{"formula": "the reaction HCOOH* → HCOO* + H* on Ru(0001) precovered with 1.3 PhEt per nm²", "case": "1.59 nm² cell, PhEt: ethylbenzene", "xc": "rev-vdW-DF2", "remark": "this method missed its lab check on clean surfaces' barriers", "reaction barrier measured from the adsorbed reactant [eV]": 0.20, "reverse barrier height, Eb,rev, from products at infinite separation on the surface [eV]": 1.44}
{"formula": "the reaction BI3* → BI2* + I* on Mo(110) precovered with 23.2 B per nm²", "case": "1.12 nm² cell", "xc": "r²SCAN+rVV10//rev-vdW-DF2", "remark": "the same calculation in rev-vdW-DF2 missed its lab check on clean surfaces' barriers; an adsorbed state may be short-lived", "reaction barrier measured from the adsorbed reactant [eV]": 0.08}